DFT results

When the (10-11) face of Pt3AuPb4 intermetallic in P-3m1, #164 is calculated with r2SCAN meta-GGA, the work function Φ is 4.15 eV.
When SrAl2S4 in Cccm is calculated with HSEsol, the formation energy per atom is -1.64 eV/atom.
We ran r2SCAN meta-GGA on palladium copper boride (Pd2CuB) in Cmcm, #63 and found that its formation energy per atom is -0.15 eV/atom.
We ran r2SCAN meta-GGA on plutonium manganese iron silicide (Pu4MnFe3Si4) in P-42m, #111 and found that its D_calc is 10.20 g cm⁻³, its decomposition energy (negative if stable) is 56 meV/atom, its cohesive energy E_c is 4.49 eV/atom and its Fermi-level density of states is 0.79 per eV per atom.
We ran r2SCAN meta-GGA on titanium carbide (Ti7C6) in R-3, #148 and found that its formation energy per atom is -0.99 eV/atom.
When the (100) surface of ScAg3Hg2 in C2/m is calculated with r2SCAN meta-GGA, the surface energy γ is 0.97 J m⁻².
We ran DFT (PBEsol) on Zr7Nb2N10 in P63/mmc and found that its net magnetic moment μ is 0.00 Bohr magnetons per atom.
When potassium nickel oxide (KNi2O4) in R-3m, #166 is calculated with r2SCAN+U, the D_calc is 4.19 g cm⁻³.
When magnesium zinc titanium oxide (Mg6Zn8Ti9O32) in R-3m, #166 is calculated with r2SCANh, the net magnetic moment μ is 0.00 Bohr magnetons per atom.
When the (110) surface of AcNiC2 in P4/nmm (no spin) is calculated with r2SCAN meta-GGA, the work function Φ is 2.28 eV.
We ran r2SCAN meta-GGA on Ga2SiO5 in Pnma, #62 and found that its D_calc is 4.57 g cm⁻³, its decomposition energy (negative if stable) is 18 meV/atom and its cohesive energy E_c is 5.49 eV/atom.
When laughing gas (N2O) in Pnma, #62 is calculated with rev-vdW-DF2, the cell volume per atom is 16.0 Å³/atom.
When PaOs2Si2 in I4/mmm is calculated with r2SCAN meta-GGA, the cell volume per atom is 16.6 Å³/atom.
When ReRh intermetallic in Pbcm, #57 is calculated with r2SCAN meta-GGA, the D_calc is 17.06 g cm⁻³, the decomposition energy (negative if stable) is 40 meV/atom, the cohesive energy E_c is 6.57 eV/atom and the Fermi-level density of states is 0.66 per eV per atom.
We ran r2SCAN+rVV10 on Tl4HfSe4 in P-1 and found that its formation energy per atom is -0.84 eV/atom.
We ran r2SCAN+rVV10 on Li3GeS in R-3m, #166 and found that its net magnetic moment μ is 0.00 Bohr magnetons per atom.
We ran r2SCAN+rVV10 on gallium ruthenium oxide (GaRuO4) in P21/c, #14 and found that its largest site-resolved magnetic moment is 1.40 Bohr magnetons, its saturation magnetic polarisation J_s is 0.00 T and its energy by which FM order is favored over the best competing order is -160 meV per magnetic atom.
When thallium gallium titanium oxide (Tl9GaTi3O12) in P1, #1 is calculated with HSEsol, the net magnetic moment μ is 0.00 Bohr magnetons per atom.
When indium aluminum nitride (InAlN2) in Pmc21, #26 is calculated with r2SCAN meta-GGA, the D_calc is 5.52 g cm⁻³, the decomposition energy (negative if stable) is 39 meV/atom and the cohesive energy E_c is 4.72 eV/atom.
When Ba2AlNbO6 in Fm-3m is calculated with r2SCAN meta-GGA, the self-trapping energy of the hole polaron is 0.30 eV and the self-trapped hole level depth is 1.19 eV.
When Lu15MgTi7SbO40 in P1, #1 is calculated with r2SCANh, the formation energy per atom is -3.52 eV/atom.
When LiGe2(AsO4)3 in R-3c, #167 is calculated with HSE06 hybrid DFT, the calculated minimum direct energy gap is 4.34 eV and the calculated energy gap including spin-orbit interaction is 4.34 eV.
We ran r2SCAN meta-GGA on the (210) face of ScNi3Cu2 intermetallic in P213, #198 and found that its work function Φ is 3.96 eV.
When calcium beryllium nitride (CaBe5N4) in I-4, #82 is calculated with r2SCAN meta-GGA, the modulus of rigidity is 134 GPa and the E-modulus is 327 GPa.
We ran r2SCAN meta-GGA on Cu2CdSiO4 in I-42m and found that its D_calc is 5.75 g cm⁻³, its decomposition energy (negative if stable) is 175 meV/atom and its cohesive energy E_c is 4.59 eV/atom.
We ran r2SCAN meta-GGA on Ac3AsS2 in I4/mmm, #139 and found that its net magnetic moment μ is 0.00 Bohr magnetons per atom.
When Mo9O23F8 in P1 is calculated with a learned potential, on slabs that it relaxed and DFT didn't, the ⟨γ⟩_Wulff (MLIP-relaxed slabs, not DFT-relaxed) is 0.19 J m⁻², the relative area of the predominant {hkl} family on the equilibrium crystal shape (ECS), from MLIP-optimized slabs without DFT reoptimization is 75 %, the flatness of the equilibrium crystal shape from slabs relaxed with a machine-learning potential rather than DFT is 4.35, the equilibrium crystal shape (ECS) elongation from MLFF-relaxed slabs without DFT relaxation is 1.9 and the equilibrium morphology sphericity (slabs optimised by ML potential, not by DFT) is 0.55.
We ran r2SCAN meta-GGA on Bi3AsO6 in P21, #4 and found that its net magnetic moment μ is 0.00 Bohr magnetons per atom.
We ran HSE06 hybrid DFT on K2S3O10 in P-1 and found that its calculated minimum direct energy gap is 7.33 eV.
We ran r2SCAN meta-GGA on full-Heusler Rh2MnGe and found that its modulus of rigidity is 65 GPa and its E-modulus is 178 GPa.
We ran the study of a defect (r2SCAN, against HSE06's band edges) on a phosphorus atom occupying a sulfur lattice site in lithium zinc indium sulfide (LiZn3InS5) in P1, #1 and found that its ΔH_f of the defect at E_F = E_VBM + E_g/2 in its most favorable growth limit is 1.36 eV.
When Y2SiTe4 in R-3m, #166 is calculated with HSE06 hybrid DFT, the calculated minimum direct energy gap is 1.50 eV and the calculated energy gap including spin-orbit interaction is 1.29 eV.